DFT results

Task: estimate the transition-state theory on ωB97M-V//r2SCAN+rVV10 result for tetrakis(dimethylamido)hafnium adsorbed on amorphous HfO2 surface with 6.7 F atoms per nm² (1.19 nm² cell) (remark: not checked against measurements; one patch of a glass that a learned potential made; the slab has a lower form).
Answer: Arrhenius desorption activation energy of the intact molecule at 250 °C 2.87 eV, log10 of the molecular desorption rate constant in s⁻¹ at 150 °C -11.0, log10 of the molecular desorption rate constant in s⁻¹ at 250 °C -4.4, log10 of the molecular desorption rate constant in s⁻¹ at 350 °C 0.0 and log10 of the molecular desorption rate constant in s⁻¹ at 450 °C 3.2